r²SCAN predicts that neutral antisite Cu on the Al sublattice in Al1 Cu1 Ga1 in P4/nmm (supercell of 24 atoms) has a density of states within about 0.4 eV of the Fermi energy of 0.291 states/eV per atom. PBEsol gives neutral antisite Se on the Te sublattice in In5 S2 Se1 Te2 in C2/m (30-atom host supercell, chemical potentials taken from the elemental phases) an E_f of -0.36 eV. HISS gives the (110) surface of ThIrBi in F-43m (4.8 Å film) a theoretical electronic band gap of 0.82 eV. PET-OMAD-S (machine-learned potential) predicts that the (010) surface of Mo3GeSi5 in Imm2 (19.3 Å film) has a γ_surf of 2.74 J m⁻². HSE06 predicts that a neutral Sb interstitial in Al3 As1 Sb2 in P6₃mc (48-atom host supercell, chemical potentials taken from the elemental phases) (remark: doubtful: it includes the strain energy of another functional's geometry) has an E_f of 3.60 eV. HISS predicts that F12 Fe3 Mn1 Sn2 in C2 has a net magnetic moment μ of 0.94 μB/atom. HSEsol predicts that the (100) surface plane of F1 Se1 Zn1 in C2 (film 10.2 angstroms in thickness) has a theoretical electronic band gap of 2.19 eV. rVV10 predicts that the neutral Te vacancy (site 2 of 2) in Hf3 Pt1 S4 Te4 in P2/m (24-atom host supercell, chemical potentials taken from the elemental phases) has an E_f of 2.30 eV. PET-OMat-S (machine-learned potential) predicts that an In dopant on an Al site (next to 10 Al and 3 Co) in Al5 Co2 in P6₃/mmc (1/20 substitution) has an energy of substitution of 1.02 eV. HISS predicts that a Ru dopant on a Rh site in Mg1 Pt1 Rh2 in P4/mmm (1/16 substitution) has a density of states within about 0.4 eV of the Fermi energy of 0.428 states/eV per atom. r²SCAN gives a Ge dopant on an Al site in Al2 S4 Sr1 in Cccm (1/12 substitution) an a of 5.979 Å, a b of 10.55 Å, a lattice parameter c of 10.59 Å, an average of the 4 shortest interatomic distances from the doping site of 2.389 Å and a volumetric strain based on volume per atom of 0.677 %. HSE06 predicts that Fr4 Hg1 P2 in C2/m has a volume of 47.8 Å³ per atom.